Simulation summary

Heusler Rh$_{2}$CuSn / WC / DOS near E$_{F}$ (about ±0.2 eV) 0.387 states/eV per atom / ⟨v$_{F}$⟩ 5.206 10⁵ m/s
GaAl$_{3}$As$_{4}$ (space group P$\bar{3}$m1), (11$\bar{2}$0) plane strained biaxially by -3.6% / RPBE / DOS near E$_{F}$ (about ±0.2 eV) 0.277 states/eV per atom
K$_{2}$Mg$_{5}$Sn$_{3}$ (space group I4/mmm) / rSCAN (remark: doubtful) / DOS near E$_{F}$ (about ±0.2 eV) 0.204 states/eV per atom
delta-titanium hydride, at 4.5 gigapascals / r²SCAN / DOS near E$_{F}$ (about ±0.2 eV) 0.542 states/eV per atom / ⟨v$_{F}$⟩ 2.002 10⁵ m/s / direction-averaged Drude plasma frequency 2.984 eV / ⟨ρλ⟩ (orientational average) 10.83 10⁻¹⁶ Ω m²